Computed values

compound; symmetry; case; method; remark; result
MgCdHg2Se4; #2; -; PBEsol; -; harmonic mean of the directional hole effective masses 0.608 m_e
Hf2S3Se; #8; -; rVV10; -; harmonic mean of the directional hole effective masses 0.668 m_e
GaBr2I; #12; under 2 GPa; r2SCAN; doubtful; harmonic mean of the directional hole effective masses 1.986 m_e
C4H8N2O2S; P-1; -; HSE06+D3; doubtful; harmonic mean of the directional hole effective masses 4.533 m_e
Ca6As3P; Cm; -; mTASK; -; harmonic mean of the directional hole effective masses 0.602 m_e
Mg2CdZn4O7; #160; -1.5% [0001] uniaxial strain; r2SCAN; -; "harmonic mean of the directional hole effective masses 0.761 m_e; strain energy 1.627 meV atom⁻¹; σ (uniaxial, tension positive) -2.781 GPa"
SrHfS3; #148; -; TASK; -; "harmonic mean of the directional hole effective masses 0.732 m_e; 50th-percentile optical transition energy 7.142 eV"
SbGaO3; #160; -; LDA; -; harmonic mean of the directional hole effective masses 1.583 m_e